DFT results

Sn at the (10-12)[1-210] symmetric tilt grain boundary in hcp Ru, most stable site, one solute atom per 0.69 nm² | r²SCAN | smallest Sn-Ru spacing around the Sn solute 2.65 Å | net atomic charge of the Sn solute (Bader) 0.61 e | V_Vor(Sn solute) 15.9 Å^3